First-principles data

[PBEsol] 20 nm of silicon doped with arsenic to 1×10²¹ cm⁻³ over a background boron concentration of 1×10¹⁸ cm⁻³ following a 0.1 s anneal at 1250 °C: amount of drive-in = 10.1 nm, sheet resistance (Rsh) = 237 Ω/sq, profile abruptness at Xj = 1.05 nm/decade, surface concentration of electrically active dopant = 22.7 10¹⁹ cm⁻³
[PBEsol] 20 nm P-doped Si layer (1×10²¹ cm⁻³) on a substrate doped with B (1×10¹⁸ cm⁻³) after annealing at 1250 °C for 0.0054 s with the interstitial concentration scaled by a factor of 0.4: amount of drive-in = 6.57 nm, sheet resistance (Rsh) = 211 Ω/sq, profile abruptness at Xj = 0.706 nm/decade, surface concentration of electrically active dopant = 41.8 10¹⁹ cm⁻³
[PBEsol] heavily phosphorus-doped surface layer (6×10²⁰ cm⁻³, initially 20 nm deep) in silicon with 1×10¹⁸ cm⁻³ background indium after 0.0035 s of diffusion at 1250 °C: amount of drive-in = 8.37 nm, sheet resistance (Rsh) = 210 Ω/sq, profile abruptness at Xj = 0.967 nm/decade, surface concentration of electrically active dopant = 40.5 10¹⁹ cm⁻³